Simulation summary

At the r2SCAN+rVV10 level, the (101) face of Sr5Au2O8 (strontium gold oxide) in I4/mmm, #139 shows a γ_surf of 1.01 J/m^2.

According to DFT (r2SCAN), an intermetallic La3IrPt(10-11) slab in R3, #146 has a γ_surf of 0.78 J/m^2.

According to DFT (r2SCAN), a Cu2B2Se3S(11-1) slab in C2, #5 has a γ_surf of 0.28 J/m^2.

At the DFT (r2SCAN) level, the (110) surface of CaTi2O4 in Cmcm shows a γ_surf of 1.37 J/m^2.

At the DFT (r2SCAN) level, the (001) surface of HfMoAl in Amm2 shows a γ_surf of 2.26 J/m^2.

At the DFT (r2SCAN) level, the (001) face of NiSnP (nickel tin phosphide) in Pbca, #61 (without spin polarization) shows a γ_surf of 0.77 J/m^2.

According to DFT (LDA), an intermetallic FeIn3(112) slab in P42/mnm, #136 (without spin polarization) (remark: may be polar) has a γ_surf of 1.27 J/m^2.

At the r2SCAN+rVV10 level, the (210) surface of LiSH in Pcca shows a γ_surf of 0.29 J/m^2.

According to DFT (r2SCAN), an intermetallic SrPdCu(210) slab in Pnma, #62 (remark: perhaps lowered by a distortion) has a γ_surf of 0.78 J/m^2.

At the DFT (r2SCAN) level, an intermetallic HoAu2Zn9(001) slab in I41/amd, #141 shows a γ_surf of 1.17 J/m^2.

According to DFT (r2SCAN), an intermetallic La3Pt4In7(112) slab in C2/m, #12 has a γ_surf of 0.85 J/m^2.

According to r2SCAN+rVV10, a β-magnesium arsenide(10-12) slab has a γ_surf of 0.75 J/m^2.

According to DFT (r2SCAN), the (10-14) surface of Sc2SnP in R-3m has a γ_surf of 0.84 J/m^2.

According to DFT (r2SCAN), a Zn8Te7S(211) slab in F-43m, #216 (remark: may be polar) has a γ_surf of 0.55 J/m^2.

At the DFT (r2SCAN) level, a CdAg2SiS4(230) slab in Pc, #7 (remark: perhaps lowered by a distortion) shows a γ_surf of 0.32 J/m^2.

At the DFT (r2SCAN) level, the (211) face of Ce3GaC (cerium gallium carbide) in Pm-3m, #221 (remark: perhaps lowered by a distortion) shows a γ_surf of 1.08 J/m^2.

At the r2SCAN+rVV10 level, the (011) face of Rb2Pt(CN)4 (rubidium tetracyanoplatinate) in Imma, #74 shows a γ_surf of 0.36 J/m^2.

At the r2SCAN+rVV10 level, the (110) face of SrAl2Te4 (strontium aluminum telluride) in P4/nbm, #125 shows a γ_surf of 0.45 J/m^2.

According to r2SCAN+rVV10, an intermetallic SrLaPt(201) slab in Pnma, #62 has a γ_surf of 0.79 J/m^2.

According to r2SCAN+rVV10, the (100) face of Rb2AgErCl6 (rubidium silver erbium chloride) in Fm-3m, #225 has a γ_surf of 0.30 J/m^2.

According to RPBE, an intermetallic Ru5PtGa6(101) slab in Immm, #71 has a γ_surf of 1.66 J/m^2.

At the DFT (r2SCAN) level, an intermetallic TaBeZn(013) slab in Imma, #74 shows a γ_surf of 2.48 J/m^2.

According to DFT (r2SCAN), the (110) face of CuPd5Te8 (copper palladium telluride) in F-43m, #216 has a γ_surf of 0.45 J/m^2.

According to r2SCAN+rVV10, the (11-22) face of TlSnTe2 (thallium tin telluride) in P-3m1, #164 has a γ_surf of 0.40 J/m^2.